Calculated properties

## Pd3C (R-3c)
BEEF-vdW results
remark: doubtful: it includes the strain energy of another functional's geometry
formation energy from the elements: 0.19 eV per atom

## tetragonal CaIrAl3Ga3 (P4mm, No. 99)
LDA results
remark: doubtful: it includes the strain energy of another functional's geometry
formation energy from the elements: -0.45 eV per atom